Computed values

Compound	Space group	Case	Method	Remark	Result
Ca2CrSbO6	P21/c, monoclinic	(010) surface plane, terminated by 2 O over Ca, from the bulk band edges	HSE	-	electron affinity 3.3 eV
La2Cu2O5	C2/c, monoclinic	neutral oxygen vacancy (V_O), 8f (0.17, 0.28, 0.96), under oxygen-rich growth conditions	r²SCAN	-	unrelaxed formation energy 3.28 eV; change of net moment 0.0 μB
AgInSeS	Cc, monoclinic	(110) surface plane, terminated by Ag over Se, from the bulk band edges	r2SCAN+rVV10	-	ionization potential 5.7 eV
LiBeAs	P4/nmm, tetragonal	(001) surface plane, terminated by Li over As, from the bulk band edges	r²SCAN	-	electron affinity 1.8 eV
Ag0.492Pt0.508	Fm-3m, cubic	substitutionally disordered alloy	r²SCAN	-	mean nearest neighbour distances (Ag–Ag) 2.84 Å; mean nearest neighbour distances (Ag–Pt) 2.85 Å; mean nearest neighbour distances (Pt–Pt) 2.81 Å
sulvanite-type Cu3TaS4	P-43m	(100) surface, ending in half a plane of Cu over 2 S	r²SCAN	-	outer atoms move out from slab middle (Cu) -0.28 Å
Cu3Al	P4/mmm, tetragonal	(100) surface plane, terminated by CuAl over 2 Cu and, on the other side, terminated by 2 Cu over CuAl	r²SCAN	-	mean surface energy 1.77 J/m²; mean tensile surface stress averaged over directions 1.4 N/m
CdZn3S4	P-43m	Cd vacancy	r2SCAN with HSE06 band edges	further charges may be stable	zero phonon line (electron capture at charge -1) 1.65 eV; relaxation energy (electron capture at charge -1) 0.48 eV; mean phonon energy (electron capture at charge -1) 23 meV; lower bound on the Huang Rhys factor (electron capture at charge -1) 20.9; classical barrier to nonradiative capture (electron capture at charge -1) 0.71 eV; emission peak if radiative (electron capture at charge -1) 1.17 eV
Cu4CdZnSn2S8	P-42m, tetragonal	(102) surface plane, terminated by half a plane of S over Cu2ZnSnS2, from the bulk band edges	HSE	-	ionization potential 5.9 eV
RhSeI	P21/m, monoclinic	-	r2SCAN+rVV10	-	layer ionisation energy 5.42 eV; layer electron affinity 4.19 eV; layer thickness between outermost nuclei 3.17 Å; layer spacing in the crystal 6.22 Å; shortest contact between layers 3.87 Å
SrGa2As2	P2/m	Te on As's site, site 2n at 0.26 0.5 0.53, in the growth that favours it most	r2SCAN with HSE06 band edges	-	formation energy with Fermi level at valence band top (charge +1) 1.11 eV; formation energy with Fermi level at valence band top (charge 0) 1.93 eV; formation energy with Fermi level at valence band top (charge -1) 2.81 eV
CsOH·3H2O	P21/c, monoclinic	lithium at an interstitial site (Li_i), at the allowed chemical potentials that minimize its formation energy	r2SCAN+rVV10 with HSE06 band edges	further charges may be stable	formation energy with Fermi level at valence band top (charge +1) -2.45 eV; formation energy with Fermi level at valence band top (charge 0) 3.82 eV
BaS2	C2/c, monoclinic	sulfur vacancy (V_S)	DD-RSH-CAM	-	transition level above valence band (0/-4) 2.54 eV; transition level below conduction band (0/-4) 0.93 eV
Dy2NiSn6	Cmmm, orthorhombic	(001) surface plane, terminated by half a plane of Dy2Sn2 over NiSn4	r²SCAN	-	surface energy 1.1 J/m2
Cu2HgO4	I41/a, tetragonal	mercury-on-copper antisite defect (Hg_Cu), in equilibrium with the host's decomposition products	r2SCAN with HSE06 band edges	-	formation energy with Fermi level at valence band top (charge +1) 0.45 eV; formation energy with Fermi level at valence band top (charge 0) 1.60 eV; formation energy with Fermi level at valence band top (charge -1) 3.79 eV
Al7BN8	Cm, monoclinic	nitrogen vacancy (V_N), 2a position (0.42, 0, 0.67), optimal growth conditions for forming this defect	r2SCAN with HSE06 band edges	-	formation energy with Fermi level at valence band top (charge -3) 18.09 eV